Task: estimate the r²SCAN result for the (210) surface of HfRh3B [Pm-3m].
Answer: E_vac − EF 4.10 eV

Q: What does r²SCAN give for a (1 1 1) slab of orthorhombic triiron boride [Pnma]?
A: The E_vac − EF is 4.03 eV.

Task: estimate the r²SCAN result for a (0 0 1) slab of Ra-Sn compound Ra2Sn [Pnma].
Answer: E_vac − EF 2.29 eV

Q: What does r²SCAN give for a (1 1 0) slab of palladium boride Pd5B [P21/c]?
A: The E_vac − EF is 4.73 eV.

Task: estimate the r²SCAN result for a (12-38) slab of Fe-Co-Ga compound Fe3Co4Ga [R-3m].
Answer: E_vac − EF 4.25 eV

Q: What does r²SCAN give for the (100) surface of pyrite-type SiP2 [Pa-3]?
A: The E_vac − EF is 5.07 eV.

Q: What does r²SCAN give for a (1 1 3) slab of samarium gold antimonide SmAuSb2 [P4/nmm]?
A: The E_vac − EF is 4.17 eV.

Task: estimate the r²SCAN result for a (10-11) slab of hexagonal rhodium monoboride.
Answer: E_vac − EF 5.24 eV

Q: What does r2SCAN+rVV10 give for a (2 0 1) slab of gold indium antimonide Au4InSb3 [Cmmm]?
A: The E_vac − EF is 4.65 eV.

Q: What does r²SCAN give for the (112) surface of BaPd5P3 [Cmcm]?
A: The E_vac − EF is 4.01 eV.

Q: What does r²SCAN give for a (4 0 -1) slab of Mn-Pd compound Mn3Pd7 [C2/m]?
A: The E_vac − EF is 4.41 eV.

Q: What does r²SCAN give for a (1 1 1) slab of Ta-Zn-Al compound TaZn2Al [P4/mmm]?
A: The E_vac − EF is 4.71 eV.

Q: What does LDA give for a (2 1 2) slab of Ti-Nb-Bi compound Ti2NbBi [P42/mmc]?
A: The E_vac − EF is 3.98 eV.

Q: What does r²SCAN give for a (10-10) slab of Ti-Re compound Ti2Re [P-3m1]?
A: The E_vac − EF is 3.33 eV.

Task: estimate the r²SCAN result for a (1 1 0) slab of Mg-Ag-Sn compound MgAg2Sn [Fm-3m].
Answer: E_vac − EF 4.21 eV

Task: estimate the r²SCAN result for the (100) surface of Mo3Re2C [P4132].
Answer: E_vac − EF 4.39 eV

Q: What does r²SCAN give for a (-1 1 1) slab of nickel platinum silicide Ni7PtSi8 [P-1] (without spin polarization)?
A: The E_vac − EF is 4.68 eV.

Task: estimate the r²SCAN result for a (1 1 4) slab of Ta-W compound TaW3 [Immm].
Answer: E_vac − EF 4.38 eV

Task: estimate the r²SCAN result for the (201) surface of SmNi4As2 [P42/mnm] (no spin).
Answer: E_vac − EF 4.04 eV

Q: What does r²SCAN give for a (1 0 2) slab of Li-Ti-In compound Li3TiIn4 [P4/mmm]?
A: The E_vac − EF is 3.70 eV.

Q: What does r²SCAN give for a (1 1 0) slab of Zr-Rh compound Zr3Rh [I-42m]?
A: The E_vac − EF is 3.59 eV.

Task: estimate the r²SCAN result for a (1 0 4) slab of Sc-Fe-Al compound Sc4FeAl3 [P4/mmm].
Answer: E_vac − EF 3.78 eV

Q: What does r²SCAN give for a (0 0 1) slab of hafnium niobium carbide HfNbC2 [I41/amd]?
A: The E_vac − EF is 3.52 eV.

Q: What does r²SCAN give for the (310) surface of La5Hg2 [C2/c]?
A: The E_vac − EF is 2.99 eV.

Task: estimate the r²SCAN result for a (0 0 1) slab of Sc-Zn compound ScZn12 [I4/mmm].
Answer: E_vac − EF 4.33 eV

Q: What does PBEsol give for the (101) surface of Y2AlGe3 [Pnma]?
A: The E_vac − EF is 3.39 eV.

Q: What does r²SCAN give for a (0 1 0) slab of strontium ruthenium oxide Sr4Ru3O12 [Pmn21]?
A: The E_vac − EF is 4.28 eV.

Q: What does r2SCAN+rVV10 give for the (110) surface of AgTe5 [Cmcm]?
A: The E_vac − EF is 4.79 eV.

Task: estimate the r²SCAN result for the (20-21) surface of hcp Ag [P63/mmc].
Answer: E_vac − EF 4.28 eV
Measurements on Ag (Fm-3m) find a work function of 4.64 eV.

Q: What does r²SCAN give for a (1 0 0) slab of hafnium nitride Hf5N2 [C2/c]?
A: The E_vac − EF is 3.11 eV.

Q: What does r²SCAN give for the (10-1) surface of Sc2WC2 [C2/c]?
A: The E_vac − EF is 3.52 eV.

Task: estimate the r²SCAN result for the (130) surface of Ta3AlC [Cmcm].
Answer: E_vac − EF 4.55 eV